{"compound": "Li3CrF6", "space_group": "Pna21", "method": "r²SCAN+U and HSE06", "remark": "signs depend on the cell's orientation", "piezoelectric strain coefficient (d15) [pC/N]": 1.1, "piezoelectric strain coefficient (d24) [pC/N]": -3.9, "piezoelectric strain coefficient (d31) [pC/N]": -0.3, "piezoelectric strain coefficient (d32) [pC/N]": -0.9, "piezoelectric strain coefficient (d33) [pC/N]": 0.3}
{"compound": "rhombohedral ClCsO3", "space_group": "R3m", "method": "DFT (r2SCAN)", "remark": "signs depend on the cell's orientation", "piezoelectric strain coefficient (d15) [pC/N]": -10.3, "piezoelectric strain coefficient (d22) [pC/N]": 2.3, "piezoelectric strain coefficient (d31) [pC/N]": -0.4, "piezoelectric strain coefficient (d33) [pC/N]": -4.3}
{"compound": "orthorhombic BaO4SiSr", "space_group": "P2_12_12_1", "method": "DFT (r2SCAN)", "remark": "signs depend on the cell's orientation", "piezoelectric strain coefficient (d14) [pC/N]": -2.8, "piezoelectric strain coefficient (d25) [pC/N]": -0.9, "piezoelectric strain coefficient (d36) [pC/N]": -0.8}
{"compound": "CuGa5Te8", "space_group": "C2", "method": "r²SCAN+rVV10 and r²SCAN", "remark": "signs depend on the cell's orientation", "piezoelectric strain coefficient (d34) [pC/N]": 0.6, "piezoelectric strain coefficient (d36) [pC/N]": 1.1}
{"compound": "hexagonal AlNiS7Sm3", "space_group": "P6_3", "method": "r²SCAN and HSE06", "remark": "signs depend on the cell's orientation", "piezoelectric strain coefficient (d14) [pC/N]": -0.7, "piezoelectric strain coefficient (d15) [pC/N]": 2.9, "piezoelectric strain coefficient (d31) [pC/N]": 5.8, "piezoelectric strain coefficient (d33) [pC/N]": -15.6}
{"compound": "tetragonal GaMgMnO4", "space_group": "P4_122", "method": "r²SCAN+U and HSE06", "remark": "signs depend on the cell's orientation", "piezoelectric strain coefficient (d14) [pC/N]": 0.0}
{"compound": "triclinic MnO6SbZn2", "space_group": "P1", "method": "r²SCAN+U and HSE06", "remark": "signs depend on the cell's orientation", "piezoelectric strain coefficient (d31) [pC/N]": 2.7, "piezoelectric strain coefficient (d32) [pC/N]": 1.4, "piezoelectric strain coefficient (d33) [pC/N]": -3.5, "piezoelectric strain coefficient (d34) [pC/N]": -4.3, "piezoelectric strain coefficient (d35) [pC/N]": -0.1, "piezoelectric strain coefficient (d36) [pC/N]": -1.1}
{"compound": "Li2EuGeS4", "space_group": "I-42m", "method": "r²SCAN and HSE06", "remark": "signs depend on the cell's orientation", "piezoelectric strain coefficient (d14) [pC/N]": -0.2, "piezoelectric strain coefficient (d36) [pC/N]": -14.4}
{"compound": "BaSr2Y6O12", "space_group": "P-6", "method": "DFT (r2SCAN)", "remark": "signs depend on the cell's orientation", "piezoelectric strain coefficient (d11) [pC/N]": -1.0, "piezoelectric strain coefficient (d22) [pC/N]": 1.6}
{"compound": "CdBeTe2", "space_group": "Cm", "method": "r²SCAN+rVV10 and r²SCAN", "remark": "signs depend on the cell's orientation", "piezoelectric strain coefficient (d11) [pC/N]": 0.8, "piezoelectric strain coefficient (d12) [pC/N]": 0.0, "piezoelectric strain coefficient (d13) [pC/N]": -0.3, "piezoelectric strain coefficient (d15) [pC/N]": 0.4, "piezoelectric strain coefficient (d24) [pC/N]": 0.6, "piezoelectric strain coefficient (d26) [pC/N]": 1.1}
{"compound": "BaGaAlO4", "space_group": "C2", "method": "DFT (r2SCAN)", "remark": "signs depend on the cell's orientation", "piezoelectric strain coefficient (d14) [pC/N]": -4.4, "piezoelectric strain coefficient (d16) [pC/N]": -15.3, "piezoelectric strain coefficient (d21) [pC/N]": 1.7, "piezoelectric strain coefficient (d22) [pC/N]": -10.1, "piezoelectric strain coefficient (d23) [pC/N]": 2.4, "piezoelectric strain coefficient (d25) [pC/N]": -6.8}
{"compound": "orthorhombic GeMnN2", "method": "r²SCAN and HSE06", "remark": "signs depend on the cell's orientation", "piezoelectric strain coefficient (d15) [pC/N]": -4.6, "piezoelectric strain coefficient (d24) [pC/N]": -2.2, "piezoelectric strain coefficient (d31) [pC/N]": -1.5, "piezoelectric strain coefficient (d32) [pC/N]": -2.6, "piezoelectric strain coefficient (d33) [pC/N]": 3.4}